Simulation summary

We ran AM05 on tetragonal Pt$_2$LaGe$_2$ in I4/mmm, tetragonal and found that its calculated electronic band gap is 0.00 eV. As measured, Pt2LaGe2 (P21/c) has a band gap of 0 eV (a metal, no gap).
When CsRbCa2Bi2 in P4mm is calculated with MS0, the heat of formation is -0.74 eV atom⁻¹.
We ran BLYP on orthorhombic SnCsH in Ama2, orthorhombic (remark: doubtful) and found that its reciprocal of the direction-averaged inverse hole effective mass is 1.353 m₀.
We ran PET-MAD-S 1.6 (machine-learned potential) on rhombohedral Al$_4$P$_3$Bi in R3m, rhombohedral and found that its heat of formation is -0.46 eV atom⁻¹.